Simulation summary

Task: estimate the DFT-PBEsol result for a neutral Ag vacancy in tetragonal AgAl4Ni2Ru [P4/mmm] (32-atom supercell, referenced to the pure elements) (remark: doubtful: it includes the strain energy of another functional's geometry).
Answer: formation enthalpy -0.37 eV

Q: What does DFT-PBE give for a neutral Sc vacancy (site 3 of 4) in GaSc2N3 [P3m1] (36-atom cell, from the pure elements)?
A: The formation enthalpy is 9.80 eV.

Task: estimate the DFT (LDA) result for a neutral I interstitial in orthorhombic Cd2Cl3Hg2I5 [Pmm2] (24-atom supercell, referenced to the pure elements) (remark: doubtful: it includes the strain energy of another functional's geometry).
Answer: formation enthalpy 0.09 eV

Q: What does DFT-PBEsol give for a neutral Te vacancy in cubic Be4O7Te [F-43m] (48-atom supercell, referenced to the pure elements)?
A: The formation enthalpy is 14.14 eV.

Task: estimate the SevenNet-l3i5 (machine-learned potential) result for a neutral Sn-on-Pt antisite in NiAs-type PtSn [P63/mmc] (32-atom cell, Sn-rich).
Answer: formation enthalpy 0.62 eV

Q: What does DFT-r2SCAN give for a neutral O vacancy (next to 1 Ge and 2 Hf) in orthorhombic GeHfO4 [Cmmm] (24-atom supercell, referenced to the pure elements) (remark: doubtful: it includes the strain energy of another functional's geometry)?
A: The formation enthalpy is 5.64 eV.

Task: estimate the WC result for a neutral Mo interstitial in MoWS4 [P-6m2] (under -1% of biaxial strain in the (0001) plane, 24-atom cell, from the pure elements) (remark: doubtful: it includes the strain energy of another functional's geometry).
Answer: formation enthalpy 2.46 eV

Q: What does PET-MAD-S 1.6 (machine-learned potential) give for a neutral Ba vacancy in cubic BaHg [Pm-3m] (32-atom simulation cell, Hg-rich chemical potentials)?
A: The formation enthalpy is 0.83 eV.

Task: estimate the DFT (LDA) result for a neutral Al-on-In antisite (site 2 of 3) in In3AlO6 [R3] (40-atom cell, from the pure elements) (remark: doubtful: it includes the strain energy of another functional's geometry).
Answer: formation enthalpy -2.73 eV

Task: estimate the MACE-MPA-0 (machine-learned potential) result for a neutral Ti vacancy (site 1 of 2) in triclinic N3NbTi2 [P-1] (24-atom supercell, referenced to the pure elements).
Answer: formation enthalpy 3.18 eV

Task: estimate the DFT-PBEsol result for a neutral Zr interstitial in orthorhombic Si2TiZr [Pmn21] (32-atom supercell, referenced to the pure elements) (remark: doubtful: it includes the strain energy of another functional's geometry).
Answer: formation enthalpy 4.05 eV

Q: What does DFT-PBE give for a neutral Al vacancy (site 1 of 4) in monoclinic Al4AsGaP4 [Cm] (30-atom supercell, referenced to the pure elements)?
A: The formation enthalpy is 4.96 eV.

Task: estimate the DFT-PBE result for a neutral Ti vacancy in ε-NTi2 [P42/mnm] (24-atom simulation cell, N-rich chemical potentials).
Answer: formation enthalpy 1.71 eV

Task: estimate the PET-OMat-S (machine-learned potential) result for a neutral Sb vacancy in cubic Li3SbTe4 [P-43m] (32-atom supercell, referenced to the pure elements).
Answer: formation enthalpy 0.69 eV

Task: estimate the DFT-r2SCAN result for a neutral Si antisite on the Ge site in tetragonal As4GeSiZn2 [I-4] (40-atom supercell, referenced to the pure elements).
Answer: formation enthalpy -0.19 eV

Task: estimate the DFT-PBEsol result for a neutral O interstitial in cubic K2MoO4 [Fd-3m] (28-atom supercell, referenced to the pure elements).
Answer: formation enthalpy 0.93 eV